Calculated properties

D03-ordered Fe3Co by MACE-MPA-0 (machine-learned potential) → enthalpy of mixing ΔH_mix with respect to pure Im-3m iron and Im-3m cobalt -45.88 meV per atom